We ran WC on BaO$_{8}$SrW$_{2}$ (I$\bar{4}$, tetragonal) and found that its formation energy is -2.8 eV/atom.

When an isolated sheet of Br$_{2}$CdFTl (P2$_{1}$/m, monoclinic) (1-layer-thick film) is calculated with LDA, the formation energy is -1.5 eV/atom.

When NbZn$_{5}$Zr$_{4}$ (P4/mmm, tetragonal) is calculated with PET-MAD-S 1.6 (machine-learned potential), the formation energy is -0.3 eV/atom.

When Hg$_{2}$InSe (C2/m, monoclinic) is calculated with HSE06 (remark: doubtful: it includes the strain energy of another functional's geometry), the formation energy is -0.2 eV/atom.